interstitial H near the a-Y2O3/a-SiO2 interface, d = 5.6 Å into a-Y2O3 (interface 2), coordination 1 O + 1 Y for charge +1 and 4 Y for charge -2; HISS (remark: one site in one model; one charge is only metastable; the glass itself may hold the carrier; its depth differs with its charge; the same calculation in HSE06 missed its lab check); -1/-2 trap level above the valence band edge of amorphous Y2O3 6.07 eV